We ran PW91 on Zn$_{Sn}$ (q = 0) in rhombohedral ZnSnS$_{3}$ in R3c, No. 161 (30-atom cell) (remark: doubtful: the moment doesn't fit the electron count, so bands are partly filled on this k-mesh) and found that its cell spin magnetic moment is 1.657 μB and its maximum local spin moment is 0.117 μB. We ran WC on Sn$_{Al}$ in rhombohedral Sc$_{2}$LaAlO$_{6}$ in R3, No. 146 (1 in 4) and found that its cell spin magnetic moment is 1 μB and its maximum local spin moment is 0.329 μB. When the (10-10) surface of Mg2Zn in P-62m (13.9 Å film) is calculated with WC, the mean density of states in a window of roughly ±0.2 eV centred on E$_{F}$ is 0.379 states/eV per atom. When trigonal TiNb$_{3}$Al$_{2}$C$_{2}$ in P3m1, No. 156 is calculated with DFT (r2SCAN), the mean density of states in a window of roughly ±0.4 eV centred on E$_{F}$ is 0.343 states/eV per atom.